Computed values

Solute Fe atoms in cubic platinum dialuminide (Fm-3m) (rich limits set by the pure elements or spontaneous vacancies, ignoring other compounds) was studied in optB86b-vdW on r2SCAN geometries (remark: the same calculation in r2SCAN missed its lab check), where its equilibrium activation energy of diffusion by Al vacancies, from its most stable site (Pt-rich) equals 1.91 eV and its equilibrium activation energy of diffusion by Al vacancies, from its most stable site (Al-rich) equals 5.17 eV.